Simulation summary

Calculations on ZnAl3 [P-6m2] with DFT (LDA) (remark: without LO-TO splitting) yield an ω_max(Γ) of 286 cm-1. With PET-MAD-S 1.6 (machine-learned potential), we obtain for RhAgCu2 [Fm-3m] (remark: without LO-TO splitting) an ω_max(Γ) of 209 cm-1. Calculations on BaMgC2O6 [R-3] with r2SCAN+D4 (remark: without LO-TO splitting) yield an ω_max(Γ) of 1462 cm-1. With DFT-r2SCAN, we obtain for B2NP [Pmc21] (+3.6% biaxial strain in the (001) plane) (remark: without LO-TO splitting) an ω_max(Γ) of 894 cm-1. With PET-OMat-S (machine-learned potential), we obtain for Sn2GeSi5 [P3m1] (-0.8% (0001) biaxial strain) (remark: without LO-TO splitting) an ω_max(Γ) of 444 cm-1. Calculations on ZrPdAgSn [F-43m] with DFT-HSE06 (remark: without LO-TO splitting) yield an ω_max(Γ) of 158 cm-1. With SevenNet-0 (machine-learned potential), we obtain for K3F2Br [Immm] (ε = +4.5% along [100], all other strain components zero) (remark: without LO-TO splitting) an ω_max(Γ) of 204 cm-1. Calculations on Ni2PbO4 [Fd-3m] with HISS (remark: without LO-TO splitting) yield an ω_max(Γ) of 695 cm-1.